Calculated properties

InGaZnO₄ (amorphous, low density, 5.24 g/cm³), O atom (bonded to 1 In, 1 Ga and 1 Zn; 3.84 Å from the defect) at interstitial H (charge -1; as H on metal; nearest metals In at 1.8 Å, Zn at 2.0 Å, Zn at 2.4 Å, Zn at 2.5 Å and In at 3.2 Å) | DFT-r2SCAN (remark: such values missed their lab check; a learned potential made the glass; usually not the lowest form at this charge) | ¹⁷O quadrupolar coupling constant C_Q: 4.78 MHz | quadrupolar asymmetry: 0.49
amorphous In-Ga-Zn oxide (In:Ga:Zn = 3:1:1), O atom (neighbours Zn at 1.85 Å (which has 4 O), In at 2.09 Å (5 O), In at 2.19 Å (4 O), Zn at 2.42 Å (4 O); 2.55 Å from the defect) at an O vacancy holding one H (charge +1; as H on metal; the missing O was bonded to 2 In and 1 Zn; nearest metals In at 1.9 Å, In at 2.2 Å, Zn at 3.0 Å, Ga at 3.2 Å and In at 3.7 Å) | HSE06 on r2SCAN geometries (remark: such values missed their lab check; a learned potential made the glass; includes a lasting rearrangement of the glass) | ¹⁷O quadrupolar coupling constant C_Q: 4.24 MHz | quadrupolar asymmetry: 0.76
amorphous indium gallium zinc oxide with an atomic ratio of In:Ga:Zn = 1:3:6, O atom (bonded to 1 In and 3 Zn; 3.21 Å from the defect) at interstitial H (charge -1; as a hydroxyl; nearest metals Ga at 2.3 Å, Zn at 2.4 Å, Zn at 2.7 Å, Zn at 2.8 Å and In at 3.0 Å) | LAK on r2SCAN geometries (remark: such values missed their lab check; a learned potential made the glass; metals trap two of the electrons, and in HSE06 such forms are almost never as stable as charge +1) | ¹⁷O quadrupolar coupling constant C_Q: -2.28 MHz
amorphous indium gallium zinc oxide with an atomic ratio of In:Ga:Zn = 5:1:3, O atom (bonded to 2 In, 1 Ga and 1 Zn at 1.90 to 2.23 Å), defect-free, quenched sample 4 | LAK on r2SCAN geometries (remark: such values missed their lab check; a learned potential made the glass) | ¹⁷O quadrupolar coupling constant C_Q: 1.99 MHz
amorphous indium gallium zinc oxide with an atomic ratio of In:Ga:Zn = 2:1:1, O atom (bonded to 1 In, 1 Ga and 2 Zn; 2.80 Å from the defect) at an O vacancy holding one H (charge -1; as H on metal; the missing O was bonded to 2 In and 1 Ga; nearest metals In at 1.9 Å, Ga at 2.1 Å, In at 2.3 Å, Zn at 2.7 Å and Zn at 3.2 Å) | DFT-r2SCAN (remark: such values missed their lab check; a learned potential made the glass; it may ionize in a larger cell; metals trap two of the electrons, and in HSE06 such forms are almost never as stable as charge +1; the sign means little, as η is near 1) | ¹⁷O quadrupolar coupling constant C_Q: -0.97 MHz | quadrupolar asymmetry: 0.91
amorphous InGaO_x (In/Ga = 3/1), O atom (bonded to 2 In and 1 Ga; 3.58 Å from the defect) at interstitial H (charge -1; as a hydroxyl; nearest metals Ga at 2.4 Å, Ga at 2.5 Å, In at 2.7 Å, Ga at 2.8 Å and In at 3.0 Å) | LAK on r2SCAN geometries (remark: such values missed their lab check; a learned potential made the glass; it may ionize in a larger cell; metals trap two of the electrons, and in HSE06 such forms are almost never as stable as charge +1; includes a lasting rearrangement of the glass) | ¹⁷O quadrupolar coupling constant C_Q: 3.28 MHz
amorphous InGaO_x (In/Ga = 1/2), O atom (bonded to 3 Ga; 2.78 Å from the defect) at an O vacancy holding two H (charge +2; as one H on metal and a hydroxyl; the missing O was bonded to 4 Ga; nearest metals Ga at 1.8 Å, Ga at 2.0 Å, Ga at 2.2 Å, Ga at 2.2 Å and Ga at 3.3 Å) | DFT-r2SCAN (remark: such values missed their lab check; a learned potential made the glass) | ¹⁷O quadrupolar coupling constant C_Q: 6.26 MHz | quadrupolar asymmetry: 0.45
Ga₂O₃ in the amorphous phase, O atom (bonded to 3 Ga at 1.85 to 1.88 Å), defect-free, quenched sample 2 | LAK on r2SCAN geometries (remark: such values missed their lab check; a learned potential made the glass) | ¹⁷O quadrupolar coupling constant C_Q: 5.19 MHz
amorphous indium gallium zinc oxide with an atomic ratio of In:Ga:Zn = 2:1:2, O atom (bonded to 1 In, 1 Ga and 1 Zn at 1.79 to 2.12 Å), defect-free, quenched sample 4 | LAK on r2SCAN geometries (remark: such values missed their lab check; a learned potential made the glass) | ¹⁷O quadrupolar coupling constant C_Q: 3.95 MHz
amorphous indium gallium zinc oxide with an atomic ratio of In:Ga:Zn = 2:2:1, O atom (bonded to 3 In; 2.62 Å from the defect) at interstitial H (charge -1; as H on metal; nearest metals In at 1.8 Å, In at 1.9 Å, Ga at 2.7 Å, Ga at 3.2 Å and In at 3.4 Å) | HSE06 on r2SCAN geometries (remark: such values missed their lab check; a learned potential made the glass; usually not the lowest form at this charge) | ¹⁷O quadrupolar coupling constant C_Q: 5.54 MHz
amorphous In-Ga-Zn oxide (In:Ga:Zn = 10:1:1), O atom (bonded to 4 In; to 3 In without the defect; 2.77 Å from the defect) at interstitial H (charge -1; as a hydroxyl; nearest metals In at 2.4 Å, In at 2.5 Å, In at 2.5 Å, In at 2.6 Å and In at 3.1 Å) | HSE06 on r2SCAN geometries (remark: such values missed their lab check; a learned potential made the glass; it may ionize in a larger cell; metals trap two of the electrons, and in HSE06 such forms are almost never as stable as charge +1; includes a lasting rearrangement of the glass) | ¹⁷O quadrupolar coupling constant C_Q: -2.29 MHz
amorphous In-Ga-Zn oxide (In:Ga:Zn = 1:1:4), O atom (bonded to 1 In, 1 Ga and 2 Zn; 2.60 Å from the defect) at an O vacancy holding two H (charge 0; as two H on metals; the missing O was bonded to 1 In and 3 Zn; nearest metals Zn at 1.9 Å, Zn at 2.1 Å, Zn at 2.3 Å, In at 2.6 Å and Zn at 3.1 Å) | HSE06 on r2SCAN geometries (remark: such values missed their lab check; a learned potential made the glass; the sign means little, as η is near 1) | ¹⁷O quadrupolar coupling constant C_Q: 3.01 MHz